Crystal; Theory; Remark; log10 of the first-order rate coefficient at the high-pressure limit, in s⁻¹, at 200 °C; log10 of the first-order rate coefficient at the high-pressure limit, in s⁻¹, at 300 °C; log10 of the first-order rate coefficient at the high-pressure limit, in s⁻¹, at 400 °C
the gas-phase reaction TiCpH(NMe2)2 → TiCp(NMe2) + HNMe2; transition-state theory on CCSD(T)//PBE0-D3(BJ); "not checked against measurements; the saddle lies below the separated products; the products need a change of spin"; -5.1; -1.9; 0.4